Compound; Symmetry; System; Theory; Remark; Result
2H-silicon carbide(11-20) surface; #186; H-terminated 7.7 Å slab; PBEsol; -; "centre-to-centre vertical distance between the film's highest and lowest atoms other than hydrogen 6.135 Å; shortest distance between non-H atoms 1.874 Å"
rhombohedral bismuth telluride; #166; sheet, 3 ML; PBE+D3(BJ); -; CBM effective mass 0.08 m_0
hexagonal Sn2 W1(0001) surface; #180; slab thickness = 7.5 Å; HSE06; -; E_vac − E_F 4.21 eV
Cu3Al; Pmmn; (100) surface, 4.2 Å film; revPBE; -; E_vac − E_F 4.49 eV
MgZnSSe; P3m1; (11-20) surface, 10.1 Å film; SCAN; -; electron affinity 3.37 eV
hexagonal zinc sulfide; -; Ga atom occupying a Zn lattice site (Ga_Zn), 25% Ga doping; PBEsol; -; "a 3.809 Å; unit-cell parameter c 6.461 Å; mean distance between the dopant and its 4 nearest neighbours 2.473 Å; change in cell volume per atom 5.672 %"
Si6CSn3Ge2; Cm; -; r²SCAN; -; density of states within about 0.4 eV of the Fermi energy 0.316 states/eV per atom
orthorhombic Cd3 S1 Se1 Te1(100) surface; #44; slab thickness = 6.6 Å; PBE0@PBE; -; calculated band gap E_g 2.64 eV
rhombohedral Al2 Cd1 Mg1 Sc4; #166; In atom occupying a Mg lattice site (In_Mg), substitution level 1/4; PBE; doubtful: it includes the strain energy of another functional's geometry; energy of substitution -0.54 eV
YLuO3; P3m1; -; r²SCAN; -; m_h* (harmonic average over directions) 0.940 m_0
1T-hafnium diselenide; #164; neutral Hf interstitial (Hf_i), periodic cell with 27 atoms; PBE+D3(BJ); -; largest host-atom relaxation distance 0.083 Å
orthorhombic mercuric sulfate; #31; sheet, 2 ML; PBE+D3(BJ); -; electron affinity 5.26 eV